Simulation summary

In experiments on AlSb (cubic), the smallest direct gap is 2.3 eV (4.2 K, at the Γ point). PBEsol0 gives wurtzite AlSb a calculated direct band gap of 2.130 eV.
DFT (LDA) predicts that Ga3PAs2 in #25 has a hole effective mass (harmonic mean over directions) of 0.112 m_e.